Simulation summary

| Crystal | Symmetry | Case | Method | Remark | Result | measured |
|---|---|---|---|---|---|---|
| Cd2Hg3S2Se3 | Cm | - | Stillinger-Weber (force field) | - | bulk modulus 57 GPa | - |
| Ti2B3 | C2/c, #15 | - | DFT (PBEsol) | - | density of states within about 0.4 eV of the Fermi level 0.352 states/eV per atom | - |
| Y2Rh3Cu | R-3m, #166 | Ag_Cu defect, 1/4 substitution | DFT (PBEsol) | - | substitution energy 0.51 eV | - |
| CaCu12 | C2/m, #12 | V_Cu[0] defect (site 2 of 3), periodic cell with 26 atoms | SOGGA | - | density of states within about 0.4 eV of the Fermi level 0.315 states/eV per atom | - |
| Ir2Ni3Cu3Al8 | P4mm, #99 | Ag_Cu defect (next to 8 Al, 1 Cu and 5 Ir), 1/6 substitution | r²SCAN+SOC | doubtful: it includes the strain energy of another functional's geometry | substitution energy 0.85 eV | - |
| Sc4Ir2In | R-3m, #166 | V_In[0] defect, 49-atom supercell, referenced to the pure elements | HSE06 hybrid DFT | doubtful: it includes the strain energy of another functional's geometry | formation energy 1.86 eV | - |
| BaPbO3 | Imma | neutral Pb-on-Ba antisite, 30-atom cell, from the pure elements | r²SCAN+SOC | doubtful: it includes the strain energy of another functional's geometry | formation energy 4.68 eV | - |
| LaTeO4F(010) | C2/m, #12 | 7.6-Å-thick slab | HSE06 hybrid DFT | - | mean distance to the nearest neighbour 1.957 Å; distance between the film's outermost nuclei 6.490 Å; shortest distance between two atoms 1.799 Å | - |
| magnesium orthosilicate | Fd-3m, #227 | Se_O defect, 1/16 substitution | DD-RSH-CAM | - | calculated widest gap near the Fermi level 5.431 eV; calculated gap between filled and empty levels 5.431 eV | undoped Mg2SiO4 (forsterite, Pnma): band gap 8.4 eV (single crystal) |
| Fe4Co3(0001) | R-3m, #166 | 17.0-Å-thick slab | HSEsol | doubtful: it includes the strain energy of another functional's geometry | surface energy 2.65 J/m2 | - |
| La2Ag3InAl4 | P-4m2, #115 | Au_Ag defect (5-fold site), 1/12 substitution | HSE06 hybrid DFT | - | density of states within about 0.4 eV of the Fermi level 0.373 states/eV per atom | - |
| Pb2CdSe3(10-10) | P-3m1, #164 | 3.6-Å-thick slab | vdW-DF-C09 | - | ionization potential 4.40 eV | - |
| tetradymite Bi2Te2S | - | I_Te defect, 1/14 substitution | r²SCAN+D3(BJ) | - | lattice constant a 4.309 Å; lattice constant c 30.09 Å; mean distance from the doped site to its 3 nearest neighbours 3.240 Å; change in volume per atom 1.316 % | - |
| RuIn2 | P4/mmm, #123 | - | DFT (PBEsol) | - | density of states within about 0.4 eV of the Fermi level 0.478 states/eV per atom | - |
| NaCuC2(110) | P4/mmm, #123 | 7.9-Å-thick slab | HSE06 hybrid DFT | - | calculated band gap 2.59 eV | - |
| Hf5Fe4Al(110) | P4/mmm, #123 | 8.8-Å-thick slab | DFT (PBEsol) | - | surface energy 2.19 J/m2 | - |
| VPd14Al | P4/mmm, #123 | v_Pd[0] defect (site 2 of 5), periodic cell with 32 atoms | r2SCAN meta-GGA | - | density of states within about 0.4 eV of the Fermi level 1.095 states/eV per atom; spin polarisation near the Fermi level 21.60 %; net spin moment of the cell 0.898 μB; largest spin moment on one atom 1.667 μB | - |
| Sc2CdSnO6 | R3, #146 | Zr_Sc defect (site 2 of 2), 1/8 substitution | DFT (PBEsol) | - | substitution energy 1.08 eV | - |
| La2ZnN2 | I4/mmm, #139 | - | HSE06 hybrid DFT | - | density of states within about 0.4 eV of the Fermi level 0.265 states/eV per atom | - |
| Na5LiO6 | R32 | - | DFT (PBEsol) | - | formation energy -1.04 eV/atom | - |
| AuAlS2 | R-3m | - | r2SCAN meta-GGA | - | hole mass (harmonic mean over directions) 0.624 m_e | - |
| tin disulfide | I-42d, #122 | - | DFT (PBEsol) | - | calculated band gap 1.75 eV | SnS2 (CdI2 type, P-3m1): band gap 2.21 eV (single crystal, 300 K, indirect, allowed transitions, optical absorption) |
| CrGeO4 | I41md | (110) surface, 8.8 Å film | HSE03 | - | largest spin moment on one atom 1.960 μB | - |
| Te4As3PS2 | Cm, #8 | - | r²SCAN+D3(BJ) | - | volume 25.5 Å³/atom | - |
| Sr3Pt | P6322, #182 | - | SevenNet-l3i5 (machine-learned potential) | - | volume 42.6 Å³/atom | - |
| rhombohedral double perovskite Ba2BiTaO6 | - | Co_Bi defect, 1/4 substitution | DFT (PBEsol) | doubtful: the moment doesn't fit the electron count, so bands are partly filled on this k-mesh | net spin moment of the cell 3.467 μB; largest spin moment on one atom 2.760 μB | - |
| Sr3MgIn2(110) | P4/mmm, #123 | 8.6-Å-thick slab | r²SCAN+SOC | - | work function 3.12 eV | - |
| MgY2Au(110) | P4/mmm, #123 | 12.9-Å-thick slab | r²SCAN+D3(BJ)-ATM | - | calculated band gap 0.00 eV | - |
| alpha-quartz germanium dioxide | - | - | DFT-LDA | - | calculated widest gap near the Fermi level 3.377 eV; calculated gap between filled and empty levels 3.377 eV | band gap 6.6 eV (hexagonal, quartz type) |
| Ir2Rh(101) | I4/mmm, #139 | 10.5-Å-thick slab | rSCAN | - | work function 5.09 eV | - |
| ordered Ta2.5Nb0.5Cd2 | Cmmm, #65 | - | DFT (PBEsol) | - | volume 18.7 Å³/atom | - |
| ZrVRh6 | P4/mmm, #123 | W_V defect, 1/4 substitution | HSE06 hybrid DFT | - | substitution energy 0.28 eV | - |